Simulation summary

With r²SCAN, we obtain for ZnO (space group P6_3mc) doped with 8.8×10²⁰ cm⁻³ of Ce replacing 2.08% of the Zn atoms (periodic array of neutral dopants, at the undoped r2SCAN lattice, site symmetry m) (remark: not checked against measurements; another form is close in energy, and other methods may prefer it; the relaxation didn't fully converge) a spin-orbit correction to the Fermi energy measured from the conduction band minimum of the undoped host with rigid bands at the same electron density of 0.000 eV.